- YPd2Cu (I4/mmm): r²SCAN resistivity times mean free path along worst axis 17.4 ×10⁻¹⁶ Ω m²
- Y3RhSn3 (C2/m): r²SCAN resistivity times mean free path along worst axis 44.7 ×10⁻¹⁶ Ω m²
- ScWB2 (P2/c): r²SCAN resistivity times mean free path along worst axis 20.5 ×10⁻¹⁶ Ω m²
- Rh2PdSb (P4/mmm): r²SCAN resistivity times mean free path along worst axis 16.5 ×10⁻¹⁶ Ω m²
- Ta6TeSe2 (C2/m): r2SCAN+rVV10 resistivity times mean free path along worst axis 41.3 ×10⁻¹⁶ Ω m²
- BiInO2 (P6_3/mmc): r²SCAN resistivity times mean free path along worst axis 71.2 ×10⁻¹⁶ Ω m²
- Sc2Cu (Cmcm): r²SCAN resistivity times mean free path along worst axis 19.6 ×10⁻¹⁶ Ω m²
- V5Mo (Cmmm): r²SCAN resistivity times mean free path along worst axis 8.91 ×10⁻¹⁶ Ω m²
- SrMgAg (Pnma): r²SCAN resistivity times mean free path along worst axis 24.6 ×10⁻¹⁶ Ω m²
- MgAu7 (I4/mmm): r²SCAN resistivity times mean free path along worst axis 12.4 ×10⁻¹⁶ Ω m²
- WCoPt (Imm2): r²SCAN resistivity times mean free path along worst axis 21.8 ×10⁻¹⁶ Ω m²
- LaIn4 (Imma): r²SCAN resistivity times mean free path along worst axis 23.8 ×10⁻¹⁶ Ω m²
- Pt15AgZn4 (P4/mmm): r²SCAN resistivity times mean free path along worst axis 10.7 ×10⁻¹⁶ Ω m²
- Ti4NbRh3 (P4/mmm): r²SCAN resistivity times mean free path along worst axis 26.8 ×10⁻¹⁶ Ω m²
- Y3RhPd2In3 (P-62m): r²SCAN resistivity times mean free path along worst axis 18.4 ×10⁻¹⁶ Ω m²
- Mg5AuIn2 (Pbam): r²SCAN resistivity times mean free path along worst axis 15.2 ×10⁻¹⁶ Ω m²
- Ba2Au4Ga3Sb (P-4m2): r²SCAN resistivity times mean free path along worst axis 50.1 ×10⁻¹⁶ Ω m²
- Ba2Au4Zn3In (P-4m2): r²SCAN resistivity times mean free path along worst axis 32.9 ×10⁻¹⁶ Ω m²
- Ta2Nb4Ga3C3 (C2/c): r²SCAN resistivity times mean free path along worst axis 32.5 ×10⁻¹⁶ Ω m²
- YPdPtAl (P6_3mc): r²SCAN resistivity times mean free path along worst axis 15.7 ×10⁻¹⁶ Ω m²
- Sc2RuZnC (P4/mmm): r²SCAN resistivity times mean free path along worst axis 24.4 ×10⁻¹⁶ Ω m²
- Ba4Sr3 (I4/mmm): r²SCAN resistivity times mean free path along worst axis 78.5 ×10⁻¹⁶ Ω m², spin polarisation of current 30 %
- EuSi2 (P6/mmm): r²SCAN resistivity times mean free path along worst axis 32.8 ×10⁻¹⁶ Ω m²
- CoGaGe (P4/nmm): r²SCAN resistivity times mean free path along worst axis 35.7 ×10⁻¹⁶ Ω m²
- Ba2BiHfO6 (I4/m): r²SCAN resistivity times mean free path along worst axis 32.5 ×10⁻¹⁶ Ω m²
- Pr5NiPb3 (P63/mcm): r²SCAN resistivity times mean free path along worst axis 58.5 ×10⁻¹⁶ Ω m², spin polarisation of current 45 %
- Sc2TaFe (P4mm): r²SCAN resistivity times mean free path along worst axis 24.9 ×10⁻¹⁶ Ω m², spin polarisation of current 0.0 %
- Rh5PtGa6 (Immm): r²SCAN resistivity times mean free path along worst axis 19.5 ×10⁻¹⁶ Ω m²
- ZrCu4Al2 (P21/m): r²SCAN resistivity times mean free path along worst axis 27.1 ×10⁻¹⁶ Ω m²
- Sc4Au2O (I4/mmm): r²SCAN resistivity times mean free path along worst axis 30.2 ×10⁻¹⁶ Ω m², spin polarisation of current -10 %
- LiCaSi2 (Pnma): r²SCAN resistivity times mean free path along worst axis 47.8 ×10⁻¹⁶ Ω m²
- La2AgAu3Si4 (P-4m2): r²SCAN resistivity times mean free path along worst axis 37.2 ×10⁻¹⁶ Ω m²